formula; system; method; remark; isotropic HFCC of titanium-47 [MHz]
rutile (titanium dioxide); O vacancy (V(O)), charge +1, spin 1/2, about Cs symmetry, nucleus: Ti with 5 O at 1.75 to 1.98 Å, 2.84 Å from the atom with the most spin; DD-PBE0 on HSE06 geometries; "hardly checked against measurements for such a metal; the defect's images may have set the spin's place; much of the isotropic part may be the PAW potential's error; its structure isn't quite that of the measured centre; the orbital term is left out, and may be large"; -1.41